r2SCAN on HSE06 geometries gives the complex formed by a lithium interstitial and a substitutional manganese impurity at the gallium site in gallium(III) nitride (charge 0, spin 5/2, about Cs symmetry, nucleus: Ga with 4 N at 1.93 to 1.96 Å, 3.14 Å from the atom with the most spin, mean of 2 alike) an e²qQ/h for ⁶⁹Ga of -5.12 MHz and a N↑ − N↓ in the atom's Voronoi cell of 0.007 electrons. PBEsol on HSE06 geometries gives Tc on Ga's site in beta-Ga2O3 (C2/m) (charge +1, spin 3/2, on the Ga site with 6 O at a mean 2.00 Å, about Cs symmetry, nucleus: Ga with 6 O at 1.91 to 2.13 Å, 3.14 Å from the atom with the most spin, mean of 2 alike) an e²qQ/h for ⁶⁹Ga of 11.1 MHz and a N↑ − N↓ in the atom's Voronoi cell of 0.008 electrons.